Computed values

[r2SCAN+rVV10] Y4ScTe5 (space group I4/mmm): atomic volume = 28 Å3/atom
[r²SCAN] RbAgPdF5 (space group Imma): atomic volume = 17 Å3/atom